When orthorhombic InB₃Sb₂As₂ (space group Amm2) is calculated with DFT (r2SCAN) (remark: without LO-TO splitting), the top zone-centre optical mode is 609 cm⁻¹.